## Hf2Bi [C2/m]
r2SCAN+D4 results
shear modulus: 55 GPa
Young's modulus of elasticity: 140 GPa

## Ta3MnB3 [Cmcm]
r2SCAN meta-GGA results
shear modulus: 202 GPa
Young's modulus of elasticity: 487 GPa

## BaSc2O4 [C2/c]
r2SCAN meta-GGA results
shear modulus: 66 GPa
Young's modulus of elasticity: 169 GPa

## MgTiRh [P4/nmm]
r2SCAN meta-GGA results
shear modulus: 68 GPa
Young's modulus of elasticity: 166 GPa

## Sr3Ni2O6 [I4/mmm]
r2SCAN meta-GGA results
shear modulus: 66 GPa
Young's modulus of elasticity: 168 GPa

## V5Cr4Ru [R-3m]
r2SCAN meta-GGA results
shear modulus: 78 GPa
Young's modulus of elasticity: 199 GPa

## LiCaP [Pnma]
r2SCAN meta-GGA results
shear modulus: 40 GPa
Young's modulus of elasticity: 95 GPa

## MgFeGaO4 [P4122]
r2SCAN+U results
shear modulus: 95 GPa
Young's modulus of elasticity: 245 GPa